Simulation summary

- the product complex of the gas-phase ligand exchange MoO2Br2 + In(CH3)3 → MoO2(CH3)Br + In(CH3)2Br, singlet: ωB97X-D3(BJ) In-Br distance (bond that the reaction forms) 2.64 Å, In-Br Mayer bond order (bond that the reaction forms) 0.46